formula  space group  theory  mean distance from Nb to its 6 nearest neighbours [Å]
Ge4ZrNbTi2O16  No. 23  DFT-PBEsol  1.994
Li2In2Ta3NbN8  No. 21  DFT-PBEsol  2.231
Nb2TiVO8  Cm  DFT (LDA)  1.994
K3B2TaNb2O12  No. 38  DFT (r2SCAN)  1.979
Nb4AsP3  Cm  DFT (r2SCAN)  2.563